Calculated properties

The O atom (of those within 4 Å) whose 1s level changes most at an O vacancy (charge 0) in amorphous multicomponent oxide with In, Ga and Zn cations in a mole ratio of 4:1:1 was studied in LAK with a full core hole on r2SCAN geometries (remark: such values missed their lab check; a learned potential made the glass; some sites may ionize in a larger cell; some sites aren't minima in HSE06; some sites include a lasting rearrangement of the glass), where its 1σ spread of the O K-edge absorption centroid over 25 sites equals 0.27 eV, its normalized first moment of the O K-edge XAS (528 to 548 eV, 1 eV broadening, aligned to the measured ZnO peak), averaged across the 4 sites with bonds to 2 In and 1 Ga equals 538.38 eV, its normalized first moment of the O K-edge XAS (528 to 548 eV, 1 eV broadening, aligned to the measured ZnO peak), averaged across the 3 sites with bonds to 2 In and 1 Zn equals 538.35 eV, its 3-site mean of the normalised first moment M_1/M_0 of the O K-edge XAS for absorbers bonded to 3 In (528–548 eV integration window, 1 eV broadening, calibrated against the measured ZnO peak) equals 538.27 eV, its normalized first moment of the O K-edge XAS (528 to 548 eV, 1 eV broadening, aligned to the measured ZnO peak), averaged across the 3 sites with bonds to 3 In and 1 Zn equals 538.31 eV and its 6-site mean of the normalised first moment M_1/M_0 of the O K-edge XAS for absorbers bonded to 4 In (528–548 eV integration window, 1 eV broadening, calibrated against the measured ZnO peak) equals 538.09 eV.